spin-polarised G0W0@r2SCAN (with PBEsol+U's spin-orbit coupling added) gives TiVMo2O6 (No. 146) (start: r²SCAN) a G0W0 quasiparticle band gap including spin-orbit coupling (r2SCAN starting point) of 1.05 eV, an energy separation between spin-up and spin-down conduction band minima from single-shot GW on r2SCAN with SOC of 0.25 eV and an energy of the lowest unoccupied d level above the conduction band minimum (G0W0 on r2SCAN, with SOC) of 0.00 eV.
spin-polarised G0W0@r2SCAN (with PBEsol+U's spin-orbit coupling added) predicts that CrVO3 (No. 161) (start: r²SCAN) has a G0W0 quasiparticle band gap including spin-orbit coupling (r2SCAN starting point) of 1.45 eV, an energy separation between spin-up and spin-down conduction band minima from single-shot GW on r2SCAN with SOC of 0.00 eV and an energy of the lowest unoccupied d level above the conduction band minimum (G0W0 on r2SCAN, with SOC) of 0.00 eV.
spin-polarised G0W0@r2SCAN (with PBE+U's spin-orbit coupling added) predicts that Cr3VO6 (No. 146) (start: r²SCAN) has a G0W0 quasiparticle band gap including spin-orbit coupling (r2SCAN starting point) of 1.49 eV, an energy separation between spin-up and spin-down conduction band minima from single-shot GW on r2SCAN with SOC of 0.92 eV and an energy of the lowest unoccupied d level above the conduction band minimum (G0W0 on r2SCAN, with SOC) of 0.00 eV.